DFT results

## Ga4NPAs2 (P-4m2)
r2SCAN meta-GGA results
absorption edge at α = 10 μm⁻¹: 1.786 eV
reflectance at 589 nm: 31.99 %
refractive index at 589 nm: 3.500
absorption index k at 589 nm: 0.580
refractive index at 193 nm: 1.688
absorption index k at 193 nm: 2.742

## In2GaAlN4 (Amm2), -0.5% uniaxial strain along [100]
HSE06 hybrid DFT results
absorption edge at α = 10 μm⁻¹: 3.574 eV
reflectance at 589 nm: 18.34 %
refractive index at 589 nm: 2.493
absorption index k at 589 nm: 0.105
refractive index at 193 nm: 2.673
absorption index k at 193 nm: 0.797

## double perovskite strontium aluminum tantalate
DFT (PBEsol) results
absorption edge at α = 10 μm⁻¹: 4.405 eV
reflectance at 589 nm: 14.86 %
refractive index at 589 nm: 2.254
absorption index k at 589 nm: 0.000
refractive index at 193 nm: 1.990
absorption index k at 193 nm: 0.606

## Ag2GaBiGeO6 (C2)
LAK results
absorption edge at α = 10 μm⁻¹: 3.227 eV
reflectance at 589 nm: 15.14 %
refractive index at 589 nm: 2.274
absorption index k at 589 nm: 0.000
refractive index at 193 nm: 1.847
absorption index k at 193 nm: 1.269

## cubic Ti4Rh4Sb3As (P-43m, no. 215)
DFT (PBEsol) results
absorption edge at α = 10 μm⁻¹: 1.756 eV
reflectance at 589 nm: 62.04 %
refractive index at 589 nm: 6.186
absorption index k at 589 nm: 3.680
refractive index at 193 nm: 1.437
absorption index k at 193 nm: 2.085

## tetragonal ordered Hg0.2Mg0.8S (I-4, no. 82)
HSE06 hybrid DFT results
absorption edge at α = 10 μm⁻¹: 4.054 eV
reflectance at 589 nm: 13.85 %
refractive index at 589 nm: 2.186
absorption index k at 589 nm: 0.000
refractive index at 193 nm: 3.050
absorption index k at 193 nm: 0.672

## hexagonal AlB3N3P (P-6m2, no. 187)
r2SCAN-L results
absorption edge at α = 10 μm⁻¹: 2.327 eV
reflectance at 589 nm: 25.98 %
refractive index at 589 nm: 3.067
absorption index k at 589 nm: 0.186
refractive index at 193 nm: 2.109
absorption index k at 193 nm: 1.561

## orthorhombic Tl2LiAgBr2Cl2 (Pmm2, no. 25), on the lattice of Cs2LiAgBr2Cl2
DFT (PBEsol) results
absorption edge at α = 10 μm⁻¹: 3.263 eV
reflectance at 589 nm: 15.34 %
refractive index at 589 nm: 2.288
absorption index k at 589 nm: 0.000
refractive index at 193 nm: 1.325
absorption index k at 193 nm: 1.006